Simulation summary

Compound & Space group & Theory & Result \\
\hline
BaTeSe & C2 & r²SCAN+rVV10 & electron effective mass for density of states calculations 0.58 m₀; conduction-band effective DOS at 300 K 1.1e+19 per cm³; CB1–CB2 separation 0.20 eV; valence-band hole effective mass 1.4 m₀; valence-band density-of-states effective mass 4.2 m₀; effective density of states for holes at T = 300 K 2.2e+20 per cm³ \\
Cs4H2BrF & Imma & r²SCAN+rVV10 & electron effective mass for density of states calculations 1.4 m₀; conduction-band effective DOS at 300 K 4.3e+19 per cm³; CB1–CB2 separation 0.09 eV; valence-band hole effective mass 14 m₀; valence-band density-of-states effective mass 12 m₀; effective density of states for holes at T = 300 K 1.1e+21 per cm³ \\
Ga2BaSiSe6 & P1 & r²SCAN+rVV10 & electron effective mass for density of states calculations 0.71 m₀; conduction-band effective DOS at 300 K 1.5e+19 per cm³; CB1–CB2 separation 0.32 eV; valence-band hole effective mass 1.3 m₀; valence-band density-of-states effective mass 3.2 m₀; effective density of states for holes at T = 300 K 1.4e+20 per cm³ \\
C6H18Cl2MnN18O4 & P3 & r²SCAN+rVV10 & electron effective mass for density of states calculations 11 m₀; conduction-band effective DOS at 300 K 9.6e+20 per cm³; CB1–CB2 separation within the CBM spin channel 0.00 eV; opposite-spin CB edge relative to the overall CB minimum 0.40 eV; valence-band density-of-states effective mass 24 m₀; effective density of states for holes at T = 300 K 3e+21 per cm³ \\
Au2BaAs4 & Fddd & r²SCAN+rVV10 & electron effective mass for density of states calculations 0.42 m₀; conduction-band effective DOS at 300 K 6.8e+18 per cm³; CB1–CB2 separation 0.08 eV; valence-band hole effective mass 0.27 m₀; valence-band density-of-states effective mass 1.7 m₀; effective density of states for holes at T = 300 K 5.6e+19 per cm³ \\
Ti3MgO6 & R-3 & r²SCAN+U & electron effective mass for density of states calculations 12 m₀; conduction-band effective DOS at 300 K 1.1e+21 per cm³; CB1–CB2 separation within the CBM spin channel 0.01 eV; valence-band hole effective mass 13 m₀; valence-band density-of-states effective mass 19 m₀; effective density of states for holes at T = 300 K 2.1e+21 per cm³ \\
IrLa2SrO6 & P21/c & r2SCAN meta-GGA & electron effective mass for density of states calculations 10 m₀; conduction-band effective DOS at 300 K 8.2e+20 per cm³; CB1–CB2 separation within the CBM spin channel 0.00 eV; valence-band hole effective mass 6.4 m₀; valence-band density-of-states effective mass 7.9 m₀; effective density of states for holes at T = 300 K 5.5e+20 per cm³ \\
NpPt3Rb2S6 & Fmmm & r²SCAN+rVV10 & electron effective mass for density of states calculations 10 m₀; conduction-band effective DOS at 300 K 7.9e+20 per cm³; CB1–CB2 separation within the CBM spin channel 0.10 eV; valence-band hole effective mass 4.6 m₀; valence-band density-of-states effective mass 7.2 m₀; effective density of states for holes at T = 300 K 4.8e+20 per cm³ \\
Rb2BO3H & Pnma & r2SCAN meta-GGA & electron effective mass for density of states calculations 0.50 m₀; conduction-band effective DOS at 300 K 9e+18 per cm³; CB1–CB2 separation 0.88 eV; valence-band hole effective mass 6.0 m₀; valence-band density-of-states effective mass 14 m₀; effective density of states for holes at T = 300 K 1.3e+21 per cm³ \\
C12H12O4 & C2/m & r²SCAN+rVV10 & electron effective mass for density of states calculations 6.7 m₀; conduction-band effective DOS at 300 K 4.4e+20 per cm³; CB1–CB2 separation 0.32 eV; valence-band hole effective mass 9.6 m₀; valence-band density-of-states effective mass 11 m₀; effective density of states for holes at T = 300 K 9.7e+20 per cm³ \\
NaKCsH3 & P21/m & r2SCAN meta-GGA & electron effective mass for density of states calculations 0.90 m₀; conduction-band effective DOS at 300 K 2.1e+19 per cm³; CB1–CB2 separation 0.01 eV; valence-band hole effective mass 1.8 m₀; valence-band density-of-states effective mass 1.6 m₀; effective density of states for holes at T = 300 K 5.2e+19 per cm³ \\
RhLuF6 & Fm-3m & r2SCAN meta-GGA & electron effective mass for density of states calculations 12 m₀; conduction-band effective DOS at 300 K 1e+21 per cm³; CB1–CB2 separation 0.00 eV; valence-band hole effective mass 8.7 m₀; valence-band density-of-states effective mass 29 m₀; effective density of states for holes at T = 300 K 4e+21 per cm³ \\
CdKPO4 & Cmcm & r2SCAN meta-GGA & electron effective mass for density of states calculations 0.42 m₀; conduction-band effective DOS at 300 K 6.9e+18 per cm³; CB1–CB2 separation 2.86 eV; valence-band hole effective mass 2.2 m₀; valence-band density-of-states effective mass 6.7 m₀; effective density of states for holes at T = 300 K 4.4e+20 per cm³ \\
K2BaBe2H8 & R-3m & r2SCAN meta-GGA & electron effective mass for density of states calculations 1.4 m₀; conduction-band effective DOS at 300 K 4.3e+19 per cm³; CB1–CB2 separation 1.37 eV; valence-band hole effective mass 3.1 m₀; valence-band density-of-states effective mass 4.9 m₀; effective density of states for holes at T = 300 K 2.7e+20 per cm³ \\
PaBe2Rb3O6 & P-3m1 & r2SCAN meta-GGA & electron effective mass for density of states calculations 1.7 m₀; conduction-band effective DOS at 300 K 5.5e+19 per cm³; CB1–CB2 separation 0.17 eV; valence-band hole effective mass 3.4 m₀; valence-band density-of-states effective mass 5.1 m₀; effective density of states for holes at T = 300 K 2.9e+20 per cm³ \\
C13H13NO2S & P-1 & r²SCAN+rVV10 & electron effective mass for density of states calculations 7.1 m₀; conduction-band effective DOS at 300 K 4.7e+20 per cm³; CB1–CB2 separation 0.08 eV; valence-band hole effective mass 27 m₀; valence-band density-of-states effective mass 14 m₀; effective density of states for holes at T = 300 K 1.3e+21 per cm³ \\
Sm2SiO4Se & Pbcm & r2SCAN meta-GGA & electron effective mass for density of states calculations 2.3 m₀; conduction-band effective DOS at 300 K 8.6e+19 per cm³; CB1–CB2 separation 0.04 eV; valence-band hole effective mass 0.97 m₀; valence-band density-of-states effective mass 7.1 m₀; effective density of states for holes at T = 300 K 4.8e+20 per cm³ \\
OsOF5 & Pna21 & r²SCAN+rVV10 & electron effective mass for density of states calculations 11 m₀; conduction-band effective DOS at 300 K 9.1e+20 per cm³; CB1–CB2 separation within the CBM spin channel 0.00 eV; opposite-spin CB edge relative to the overall CB minimum 0.05 eV; valence-band hole effective mass 40 m₀; valence-band density-of-states effective mass 16 m₀ \\
Sc2CaS4 & Pnma & r2SCAN meta-GGA & electron effective mass for density of states calculations 0.83 m₀; conduction-band effective DOS at 300 K 1.9e+19 per cm³; CB1–CB2 separation 0.17 eV; valence-band hole effective mass 0.80 m₀; valence-band density-of-states effective mass 1.3 m₀; effective density of states for holes at T = 300 K 3.6e+19 per cm³ \\
MgLiP & Pnma & r2SCAN meta-GGA & electron effective mass for density of states calculations 0.60 m₀; conduction-band effective DOS at 300 K 1.2e+19 per cm³; CB1–CB2 separation 0.00 eV; valence-band hole effective mass 0.77 m₀; valence-band density-of-states effective mass 1.8 m₀; effective density of states for holes at T = 300 K 6.2e+19 per cm³ \\
Th2CeSr3As6 & C2/m & r²SCAN+rVV10 & electron effective mass for density of states calculations 18 m₀; conduction-band effective DOS at 300 K 1.9e+21 per cm³; CB1–CB2 separation 0.10 eV; valence-band hole effective mass 0.79 m₀; valence-band density-of-states effective mass 1.3 m₀; effective density of states for holes at T = 300 K 3.7e+19 per cm³ \\
Ba2ScNpO6 & C2/m & r2SCAN meta-GGA & electron effective mass for density of states calculations 2.2 m₀; conduction-band effective DOS at 300 K 8.5e+19 per cm³; CB1–CB2 separation within the CBM spin channel 0.02 eV; opposite-spin CB edge relative to the overall CB minimum 0.48 eV; valence-band hole effective mass 4.4 m₀; valence-band density-of-states effective mass 2.8 m₀ \\
GaEuRb2Si4O12 & C2/c & r2SCAN meta-GGA & electron effective mass for density of states calculations 22 m₀; conduction-band effective DOS at 300 K 2.6e+21 per cm³; CB1–CB2 separation within the CBM spin channel 0.00 eV; opposite-spin CB edge relative to the overall CB minimum 3.63 eV; valence-band density-of-states effective mass 17 m₀; effective density of states for holes at T = 300 K 1.7e+21 per cm³ \\
SnCuLiO4 & C2/m & r2SCAN meta-GGA & electron effective mass for density of states calculations 11 m₀; conduction-band effective DOS at 300 K 9.2e+20 per cm³; CB1–CB2 separation within the CBM spin channel 0.01 eV; valence-band hole effective mass 2.9 m₀; valence-band density-of-states effective mass 3.8 m₀; effective density of states for holes at T = 300 K 1.9e+20 per cm³ \\